Computed values

Formula, Symmetry, Case, Method, Remark, Result
Al4LaY, F-43m, -, LDA, -, density of states within about 0.2 eV of the Fermi energy 0.671 states/eV per atom
Y2CrN, R-3m, biaxially strained by -1.5% in the (0001) plane, PBEsol, -, density of states within about 0.2 eV of the Fermi energy 0.800 states/eV per atom; Fermi-surface average of vF 2.536 10⁵ m/s; spin polarization near the Fermi level 7.18 %; maximum local spin moment 3.583 Bohr magnetons; strain energy 4.699 meV/atom; average in-plane stress (σxx + σyy)/2 (tensile > 0) -2.652 GPa
Ba2LaBiO6, R-3, -, PBEsol, -, cell volume per atom 16.8 A^3/atom
RbInSe, Cmcm, under uniaxial strain of +2% in the [010] direction, vdW-DF2, without LO-TO splitting, ω_max(Γ) 155 cm⁻¹
Co2InGe2, C2/m, -, HISS, -, density of states within about 0.4 eV of the Fermi energy 0.238 states/eV per atom
MgYCu2, Fm-3m, -, HSE06, -, density of states within about 0.2 eV of the Fermi energy 0.666 states/eV per atom; Fermi-surface average of vF 6.160 10⁵ m/s
LiAg4F5, I4/m, -, SevenNet-l3i5 (machine-learned potential), -, frequency of the lowest Γ-point optical mode (negative values denote imaginary frequencies) -162.8 cm⁻¹
GeSiC, Imm2, "uniaxial ε_[100] = +3%, ε⊥ = 0", PBEsol, -, "density of states within about 0.2 eV of the Fermi energy 0.069 states/eV per atom; strain energy 8.624 meV/atom; σ (uniaxial, tension positive) 6.860 GPa"
TiVTa2C4, P2/m, -, PBEsol, -, frequency of the lowest Γ-point optical mode (negative values denote imaginary frequencies) 113.4 cm⁻¹; dimensionless electron–phonon coupling λel-ph 0.673; average distance an electron travels between collisions at 300 K 3.966 nm
scheelite-type ScVO4, I41/a, "biaxially strained by +1.5% in the (001) plane, cell otherwise fixed", PBEsol, -, ε(0) 26.5
LaCo2Ga, R-3m, -, PBEsol, -, frequency of the lowest Γ-point optical mode (negative values denote imaginary frequencies) 79.77 cm⁻¹
Na2AlGaS4, I-4, -, LDA, -, computed Eg (direct) 3.050 eV
Ti3Ni2PdGe3, Amm2, -, r²SCAN, -, formation energy from the elements -0.68 eV/atom
Cs2Al2P2S, C2/m, biaxially strained by +2% in the (001) plane, PBEsol, -, cell volume per atom 27.9 A^3/atom
ZnHfF6, R-3, -, r²SCAN, doubtful, mh* (harmonic average over directions) 1.761 m_0
NaAgCdGeSe4, I-4, "uniaxial ε_[100] = +1%, ε⊥ = 0", HSE06, -, "computed Eg (direct) 1.810 eV; strain energy 0.481 meV/atom; σ (uniaxial, tension positive) 0.553 GPa"